[r2SCAN+rVV10] PbSeO3 (P2_1/m, no. 11), two-dimensional crystal, thickness of 3 layers: cleavage energy = 1.0 J/m^2
[GGA-PBE] Co4HfZrSi4 (C2/m) (remark: without LO-TO splitting): maximum zone-center phonon frequency (no LO-TO splitting) = 507 cm⁻¹
[GGA-PBEsol] ZrGeSi (F222, no. 22), (110)-oriented surface, d_slab = 6.6 Å: surface energy σ = 2.0 J/m^2
[BLYP] bcc Fe, (110)-oriented surface, d_slab = 8.0 Å: surface energy σ = 2.0 J/m^2; vs measured: Fe (α (bcc), Im-3m): mean surface energy 2.2 J/m²
[MACE-MPA-0+D3(BJ) (machine-learned potential)] Ga2InPAs2 (Imm2, no. 44), (100)-oriented surface, d_slab = 8.1 Å: surface energy σ = 0.8 J/m^2
[r²SCAN] Ni7Cu (Fm-3m, no. 225): near-Fermi-level density of states (DOS, window half-width ≈ 0.4 eV) = 1.111 states/eV per atom, spin polarisation in the vicinity of the Fermi level = -73.32 %, maximum atom-resolved spin moment = 0.837 μ_B
[PET-MAD-S 1.6 (machine-learned potential)] ScYN2 (C2/m, no. 12), (010)-oriented surface, d_slab = 8.3 Å: surface energy σ = 2.5 J/m^2
[GGA-PBEsol] AlCoPt (I4mm, no. 107), (100)-oriented surface, d_slab = 5.5 Å: near-Fermi-level density of states (DOS, window half-width ≈ 0.2 eV) = 0.892 states/eV per atom, spin polarisation in the vicinity of the Fermi level = -56.65 %, maximum atom-resolved spin moment = 1.734 μ_B
[mBJ] Al3Ga2InP6 (Cm, no. 8) (remark: doubtful): average electron effective mass = 0.42 m₀
[GGA-PBE] CoPdO2 delafossite, neutral interstitial O, supercell size: 28 atoms, reference: pure elements (remark: doubtful): E_form = 1.0 eV
[GGA-PBEsol] ordered Sc0.8Al0.2N (C2/m, no. 12): E_f = -1.9 eV atom⁻¹
[PBE+D3(BJ)] In5GaAl3Sb3As6 (P31m): calculated band gap = 0.0 eV